| Formula | Symmetry | Case | Method | Result |
|---|---|---|---|---|
| wolframite-type magnesium tungstate | - | substitutional Ti impurity at the W site (TiW), 1 in 8 | HSE06 | calculated HOMO-LUMO gap 2.461 eV; total magnetic moment per cell 2 μ_B; highest spin moment of any atom 0.840 μ_B |
| RuIr3 | C2/m | neutral Ru-on-Ir antisite (site 3 of 3), 32-atom cell, Ir-rich | r2SCAN | formation energy 0.12 eV |
| Al2As3In | Pmn2_1, No. 31 | (100) surface plane, 6.2 Å film | rev-vdW-DF2 | electron affinity (EA) 4.71 eV |
| CuMg3Sc4 | P4/mmm, No. 123 | (110) surface plane, 11.5 Å film | PBEsol | γ_surf 1.22 J/m² |